InCrS3 in #161
functional: r2SCAN+rVV10
m_h* along the heaviest direction: 2.88 m_0
VB1–VB2 splitting at the VBM: 0.10 eV
minimum energy separation to the next conduction band for states near the CBM: 0.00 eV
smallest separation ΔE_min to the next band for near-edge hole states: 0.00 eV

Rh2BeGe in #225
functional: PBEsol, harmonic
lowest Γ-point optical phonon frequency (PBEsol, negative if imaginary): 184 cm^-1
ω_max(Γ) (PBEsol, no NAC): 316 cm^-1
lowest phonon frequency at cell-doubling q-points (PBEsol, negative if imaginary): 96 cm^-1
largest imaginary phonon frequency from PBEsol (shown as negative, 0 if none): 0 cm^-1
maximum phonon frequency (PBEsol): 381 cm^-1
average phonon wavenumber in GGA-PBEsol: 209 cm^-1

MgCdSi2As4 in #17
functional: r2SCAN+rVV10
magnetization M: 0.0 μB/atom

ReAsSe in Pmn21
functional: r2SCAN+rVV10
magnetization M: 0.0 μB/atom

NaMgCoH6 in #216
functional: r2SCAN
static dielectric constant: 9

CoPtO2 (platinum cobaltate) in #166
functional: r2SCAN+U
magnetization M: 0.0 μB/atom

ThSbN in #139
functional: r2SCAN+rVV10
heat of formation: -1.5 eV atom⁻¹

Tl2SeO3 (thallium selenite) in #8
functional: r2SCAN+rVV10
mean atomic volume: 20 Å^3/atom

Na2PtH4 in #139, temperature: 600, bands: hse06, doping: 21
functional: Boltzmann transport at a constant relaxation time (r2SCAN's bands fitted to HSE06's, with spin-orbit coupling)
power factor S²σ at optimal electron doping at 600 K for a relaxation time of 10 fs: 9.0 μW/(cm K²)
doping-optimised n-type power factor along the most favourable axis at 600 K for a 10 fs scattering time: 12.5 μW/(cm K²)
ratio of the maximum n-type power factor along the best axis to the worst-axis power factor at the same carrier concentration and 600 K: 1.7
Seebeck coefficient at 600 K and a hole concentration of 10²¹ cm⁻³ in the constant relaxation time approximation: 184 μV/K
hole conductivity effective mass at p = 10²¹ cm⁻³ and 600 K: 4.66 m_0
hole complexity factor at 600 K and p = 10²¹ cm⁻³: 0.8

half-Heusler MgPtSb
functional: r2SCAN
ratio of the second-largest to the largest principal plasma energy: 1
avg. imaginary dielectric constant from band-to-band transitions (800–2500 nm): 9.5
spectrally averaged (700–1350 nm) volume-normalised absorption of a small nanosphere in water: 7.5 μm² per μm³
spectrally averaged (400–700 nm) volume-normalised absorption of a small nanosphere in water: 25.6 μm² per μm³

Ba8Pd3 in #148
functional: r2SCAN, from the optical spectrum
plasma frequency ω_p of the free electrons: 1.17 eV

LiBaYTe3 in #63
functional: r2SCAN
heat of formation: -1.7 eV atom⁻¹

YSF in P63/mmc
functional: r2SCAN
calculated Kane parameter E_p for the transition across the lowest direct bandgap: 2.04 eV

ReAlSi in I4mm
functional: r2SCAN
crystal density: 9.92 g/cm^3
energy above the convex hull of competing phases: 14 meV atom⁻¹
cohesive energy per atom: 5.78 eV atom⁻¹

Pd2GaSi in #225
functional: r2SCAN
crystal density: 9.07 g/cm^3
energy above the convex hull of competing phases: 203 meV atom⁻¹
cohesive energy per atom: 4.31 eV atom⁻¹
total density of states (TDOS) at E_F: 0.29 per eV per atom

FeZn2H6 in #225
functional: r2SCAN
mean atomic volume: 7 Å^3/atom